Computed values

rev-vdW-DF2 predicts that an ordered monolayer of the carboxylic acid C12H25NO2 (R-COOH → RCOO* + H*, R = 11-aminoundecyl, H* on a surface anion) on bare AlN(10-10) (3.24 molecules per nm², 1 per cell) (remark: this kind of calculation missed its lab check; such tilts were far too large) has an off-normal tilt of the molecular chains of 53 °.